Cu3Cd2AsO6 in C2/m by MACE-MPA-0 (machine-learned potential) => volume 14 Å³ per atom
rhombohedral SrAlB2O6 in No. 148, 6 GPa by GGA-PBEsol => volume 10 Å³ per atom
tetragonal HfCo8 in No. 139, opposite spins on successive (001) layers by TM (remark: doubtful: it includes the strain energy of another functional's geometry) => ΔE vs. the FM-initialized calculation 189.4 meV per Co atom
monoclinic BaSrSnS4 in No. 11 by r²SCAN => enthalpy of formation -1.7 eV atom⁻¹
LaPd4Zn in P-6m2 by DFT-LDA => density of states within about 0.2 eV of the Fermi energy 0.439 states/eV per atom
triclinic TiNbMoAl2 in No. 2, ε_[001] = -1%, uniaxial by GGA-PBEsol => volume 16 Å³ per atom
rhombohedral Y2AsPO6 in No. 160 by LMBJ => electron effective mass 1.84 m_e
monoclinic SnO2 in No. 14 by HSE (remark: doubtful) => hole conductivity effective mass (directional harmonic mean) 2.673 m_e